polar orthorhombic (Pca21) HfO2 with Sn on 6.25% of the cation sites, (001) film with εxx = εyy = +2% in the film plane, one quasirandom Hf30Sn2O64 supercell, monodomain, index 1 for the long axis, index 3 for the polarization direction relative to fluorite / r2SCAN+rVV10 (remark: not checked against measurements) / piezoelectric tensor element e33 -2.35 C m⁻² / piezoelectric tensor element e31 -3.63 C m⁻² / piezoelectric tensor element e32 -2.05 C m⁻² / piezoelectric tensor element e15 -0.65 C m⁻² / piezoelectric tensor element e24 0.37 C m⁻²
polar orthorhombic (Pca21) HfO2 with Y on 6.25% of the cation sites and Nb on 6.25% of the cation sites, (001) film with εxx = εyy = 0% in the film plane, one quasirandom Hf28Y2Nb2O64 supercell, monodomain, index 1 for the long axis, index 3 for the polarization direction relative to fluorite / LDA (remark: not checked against measurements) / piezoelectric tensor element e33 -1.51 C m⁻² / piezoelectric tensor element e31 -1.34 C m⁻² / piezoelectric tensor element e32 -1.39 C m⁻² / piezoelectric tensor element e15 -0.16 C m⁻² / piezoelectric tensor element e24 0.76 C m⁻²